formula	theory	energy referenced to the starting point [eV]
Si: the Si(001) surface with 1 C, 2 Cl and 1 Si added, structure 8ba7da	PBEsol	-0.22